DFT (r2SCAN) run on diamond-cubic germanium in Fd3̄m, Oᵢ–B_Ge center, at the measured lattice, charge -1, C1 but nearly Cs symmetry, local vibrational mode: the 5th highest of 5 finished: fraction of the mode's kinetic energy on a Ge atom 1.78 Å from the defect's O atom = 0.20, fractional contribution of the defect's oxygen atom to the kinetic energy of the mode = 0.14, fraction of the mode's kinetic energy on a nearby Ge atom = 0.14, higher of the kinetic energy distribution (KED) fractions for the 2 germanium atoms 2.18 Å from the defect's boron = 0.07, fraction of the mode's kinetic energy on a Ge atom 2.18 Å from the defect's B atom (smaller fraction of 2 such atoms) = 0.07
HSE06 on r²SCAN geometries run on amorphous In-Ga-Zn-O (In:Ga:Zn = 5:1:6), O atom (bonded to 2 In and 2 Zn; 2.91 Å from the defect) at an O vacancy holding one H (charge +1; as H on metal; the missing O was bonded to 4 Zn; nearest metals Zn at 1.9 Å, Zn at 1.9 Å, Zn at 1.9 Å, Zn at 2.2 Å and Ga at 3.4 Å) (remark: such values missed their lab check; a learned potential made the glass) finished: electric quadrupole coupling constant C_Q of the O-17 nucleus = -2.03 MHz
HSE06 at r²SCAN's lattice run on 4H-carborundum, pair made of substitutional vanadium on the Si site and substitutional F on the C site, 4H polytype, charge +3, Cs symmetry finished: minimum F-Si bond distance at the defect site = 1.823 Å
LAK on r²SCAN geometries run on amorphous gallium-zinc oxide (1:2 Ga:Zn), Zn atom (with a share of the trapped electrons; neighbours O at 1.93, 1.98 and 1.99 Å; nearest metal Ga at 2.47 Å; 1.51 Å from the defect) at an O vacancy (charge 0; the missing O was bonded to 1 Ga and 2 Zn; nearest metals Ga at 1.5 Å, Zn at 1.5 Å, Zn at 2.1 Å, Ga at 3.2 Å and Zn at 3.4 Å) (remark: such values missed their lab check; a learned potential made the glass) finished: electric quadrupole interaction constant C_Q(⁶⁷Zn) = 10.2 MHz, EFG tensor asymmetry = 0.26
HSE06 ΔSCF on r²SCAN+rVV10 geometries run on Al₂O₃(11̄02) (α phase, clean surface), surface Al atom (bonded to 5 O, and to O of the adsorbate; 0.2 Å below the adsorbate-free surface's top heavy atom) beside intact adsorbed EtOH, coverage 0.82 per nm² (remark: its calibration, in a metal, may not carry over) finished: EB(Al 2p3/2) (adsorbate-free surface E_vac = 0, calibrated to one experimental line) = 79.21 eV
r²SCAN+rVV10 run on InN(0001) with adsorbed H, reaction Al(CH3)3(g) + H* → Al(CH3)2* + CH4(g) (exchange with a surface group; the molecule's C atom bonds to the surface group's H atom, and the rest of the molecule stays on the surface) at a surface In atom, H on three top atoms in four, 1.30 nm² cell (remark: not checked against measurements; a carrier lies partly on the slab's underside; the product isn't quite the equation's) finished: reaction energy excluding product desorption (separated reactants to adsorbed products) = -1.78 eV
hybrid DFT (HSE06) run on α-quartz silicon(IV) oxide, Oᵢ–Zr_Si center, charge +1, spin 1/2, about C1 symmetry, nucleus: Si with 4 O at 1.59 to 1.71 Å, 2.52 Å from the atom with the most spin (remark: the isotropic part lacks core polarization) finished: isotropic part of the ²⁹Si hyperfine tensor = 7.76 MHz, ²⁹Si anisotropic hyperfine parameter b (with A∥ = a + 2b) = -1.49 MHz
HSE06 ΔSCF on r²SCAN+rVV10 geometries run on pristine surface of amorphous HfO₂, S atom (in SH; bonded to H, and to Hf of the surface; accepting an H bond from O) of reacted H2S (split into SH (on Hf) and H (on O)), coverage 0.84 per nm² (remark: not checked against measurements; one small patch, and a learned potential made the glass; other products may be lower) finished: S 2p3/2 BE shift from S with 2 bonded H neighbors in H₂S vapor = -3.27 eV
ωB97M-V//ωB97X-D3(BJ) run on protonolysis reaction WF₅I(g) + HI(g) → WF₄I₂(g) + HF(g) (remark: this method missed its lab check on transition metals' reaction enthalpies) finished: enthalpy change from reactants to products at 298 K = 48.8 kJ mol⁻¹, reaction free energy ΔG at 100 °C and 1 bar = 53.7 kJ mol⁻¹, reaction free energy ΔG at 200 °C and 1 bar = 55.4 kJ mol⁻¹, reaction free energy ΔG at 300 °C and 1 bar = 57.0 kJ mol⁻¹, reaction free energy ΔG at 400 °C and 1 bar = 58.7 kJ mol⁻¹
ωB97M-V/SMD//B3LYP-D4 run on the aqueous cleavage of the Si-O bond of Si(OH)F2-OSi(OH)3 (a cluster model of SiO2) by two HF, 3 further explicit waters, etchant at 1 mol/L, its parts already together, associative path (remark: this method missed its lab check; the change with temperature is unreliable) finished: activation free energy at 80 °C (largest rise from the reactants or any earlier minimum) = 45.1 kJ mol⁻¹, log10 of the reaction rate per bond in 1/s from the Eyring equation at 80 °C with the preassociated etchant complex at 1 M = 6.2
RPBE on rescaled PBEsol geometries run on cubic nickel in Fm3̄m, free-standing 0.2 nm thick (111) film, 1 atomic layer, 300 K, current along [10-1] (remark: not checked against measurements) finished: ballistic conductance per unit width at E − EF = -0.2 eV = 6.74 G₀/nm, ballistic conductance per unit width at E − EF = -0.1 eV = 6.93 G₀/nm, ballistic conductance per unit width at E − EF = +0.1 eV = 6.78 G₀/nm, ballistic conductance per unit width at E − EF = +0.2 eV = 6.08 G₀/nm
optB86b-vdW on r²SCAN geometries run on orthorhombic rhodium monosilicide in Pnma, Al_Si defect, rich limits set by the pure elements or spontaneous vacancies, ignoring other compounds (remark: not checked against measurements) finished: dissolution energy of Al from bulk Al (Rh-rich) = -1.44 eV, dissolution energy of Al from bulk Al (Si-rich) = 0.13 eV
DFT (r2SCAN) run on wurtzite Zn₀.₆₇Mg₀.₃₃O doped with Si (2.08% of cation sites), charge-compensated by cation vacancies (2.08% of cation sites), stress-free, one quasi-random Zn30Mg16SiO48 cell (remark: not checked against measurements) finished: piezoelectric coupling coefficient kt^2 = 12.6 %
r²SCAN+rVV10 run on Si₀.₅Ge₀.₅(100)-(2×1):H (one H per dimer atom), etch step (*Ge)(*Si)(*SiH)Ge(OH) + H2O(g) → (*Ge)(*Si)Ge(OH)2 + *SiH2 (H2O breaking the Ge-Si dimer bond), at the Ge that starts bonded to O at 1.81, Si at 2.40, Si at 2.48 and Ge at 2.45 Å, whose 2.48 Å bond breaks, 1.22 nm² cell (remark: one random arrangement of the alloy; so low a frequency is only rough) finished: lower limit of the transition-state imaginary vibrational frequency = 144 cm^-1
DFT (r2SCAN) run on trigonal niobium subnitride in P3̄1m, Pt_N defect, the lowest of the inequivalent sites, rich limits set by the pure elements or spontaneous vacancies, ignoring other compounds (remark: not checked against measurements) finished: dissolution energy of Pt from bulk Pt (Nb-rich) = 3.58 eV, dissolution energy of Pt from bulk Pt (N-rich) = 6.73 eV
r²SCAN with semicore states run on amorphous InGaZnO4 (cooled at 3 K/ps), Ga atom (bonded to 6 O at 1.92 to 2.13 Å), defect-free, quenched sample 6 (remark: such values missed their lab check; a learned potential made the glass) finished: ⁷¹Ga quadrupolar coupling constant C_Q = 14.3 MHz
harmonic transition-state theory on r²SCAN+rVV10//rev-vdW-DF2 run on the reaction SiH3Cl* → SiH2Cl* + H* on Co/Si-terminated CoSi(100) precovered with 1.9 (Cp) per nm², 1.56 nm² cell (remark: the same calculation in rev-vdW-DF2 missed its lab check on clean surfaces' barriers; it may split as it lands; the slab's lower magnetic state isn't used) finished: log10 of the rate constant of the forward reaction in s⁻¹ at 200 °C = 8.4, log10 of the rate constant of the forward reaction in s⁻¹ at 300 °C = 9.3, log10 of the rate constant of the forward reaction in s⁻¹ at 400 °C = 10.0
r²SCAN+rVV10 run on Al(111)/wz-AlN(0001)/Al(111) heterostructure under short-circuit conditions, 12 cation planes thick, fcc Al strained to fit the film, abrupt single-domain model, at the interface that the polarization points toward (remark: not checked against measurements; an electrode reconstructed) finished: area density of Al···Al contacts spanning the film–electrode interface = 12.0 per nm², length of the closest film–electrode Al···Al contact = 2.69 Å, d_avg for Al_film–Al_electrode contacts = 2.78 Å
PBEsol on rescaled r²SCAN geometries run on cubic tantalum(IV) carbide in Fm3̄m (remark: not checked against measurements) finished: area-normalized bulk ballistic conductance G_bal/A along [101̄] at 300 K = 1.08 ×10¹⁵ S/m²
r²SCAN+rVV10 run on hydroxylated wurtzite ZnO(0001) with a bridging OH density of 5.6 × 10¹⁴ cm⁻², C atom (in CH3In; bonded to 3 H and In) of the adsorbed product of the step O-H* + O-InMe2* → (O)2InMe* + CH4 (earlier: InMe3 binds at O-H and loses Me as CH4), coverage 0.92 per nm² (remark: the slab has an unscreened polarization field; the product may have lower forms) finished: bond distance R(C–H) = 1.09 Å, bond distance R(C–In) = 2.15 Å, z coordinate relative to the highest non-hydrogen atom of the slab without adsorbate = 3.4 Å
RPBE on rescaled r²SCAN geometries run on tetragonal Al₃Hf in I4/mmm, free-standing 0.47 nm thick (112) film, D022 structure, 2 atomic layers (remark: not checked against measurements) finished: excess energy with respect to bulk at 0 K = 0.561 eV per atom, (E − E_bulk)/A at 0 K (A the nominal surface area) = 1.21 J/m2
r²SCAN+rVV10 on r²SCAN geometries run on bare Si(100)-p(2×2) surface with asymmetric dimers, one impact of a neutral 25 eV Ar atom, incident at 30° from the normal, on a line that passes 0.69 Å from Si at the top and 1.27 Å from Si 1.4 Å below the top, slab at 0 K, at the moment of the greatest force on the projectile (remark: not checked against measurements; one trajectory, not a mean) finished: potential energy V (zero for the slab at rest with the projectile far away) = 9.27 eV
DD-r²SCAN run on zinc-blende ZnS, Ti_Zn defect, in its lowest form at each charge (remark: not checked against measurements) finished: (+1/0) donor level above the valence band = 2.00 eV, pressure derivative of the (+1/0) level position above the valence-band maximum = -4 meV/GPa, pressure dependence of the (+1/0) level depth below EC, d(EC − ET)/dP = 65 meV/GPa
harmonic transition-state theory on RPBE//rev-vdW-DF2 run on dissociation of adsorbed MoO₂I₂ into adsorbed MoO₂I and I on H-precovered Mo(321) (10.8 H atoms per nm²), 1.11 nm² cell (remark: the layer rearranges into a higher form than its reference, and a lower one may exist; may be too fast, as any rise to the separated fragments isn't counted) finished: log10 of the probability of reaction per impinging gas molecule at 300 °C, provided the layer does not block it = 0.0